First-principles data

ωB97M(2) with measured sublimation enthalpies and rev-vdW-DF2's formation energy of the solid run on reaction Co(acac)2(g) + 2 SiH2Cl2(g) → CoSi2(s) + 2 CH3CCH(g) + 2 HCHO(g) + 2 CO(g) + H2(g) + 4 HCl(g), acac: acetylacetonate (remark: the same calculation in ωB97M-V missed its lab check) finished: enthalpy change of the reaction at 298 K = 8.70 eV
ωB97M-V with measured sublimation enthalpies run on reaction 3 AlH3(N(CH3)3)(g) + IrF6(g) → Ir(s) + 3 AlHF2(g) + 3 N(CH3)3(g) + 3 H2(g) (remark: this method missed its lab check) finished: enthalpy change of the reaction at 298 K = -13.94 eV
ωB97M(2) with measured sublimation enthalpies run on reaction Ni(iPr-amd)2(g) → Ni(s) + 2 CH3CH(CH3)NCHCH3(g) + 2 C2H2(g) + 2 HCN(g) + 3 H2(g), iPr-amd: N,N'-diisopropylacetamidinate (remark: the same calculation in ωB97M-V missed its lab check) finished: enthalpy change of the reaction at 298 K = 8.22 eV
CCSD(T) with measured sublimation enthalpies run on reaction Ru(chd)(CO)3(g) + 1/3 O3(g) → Ru(s) + C6H6(g) + 3 CO(g) + H2O(g), chd: 1,3-cyclohexadiene finished: enthalpy change of the reaction at 298 K = -1.46 eV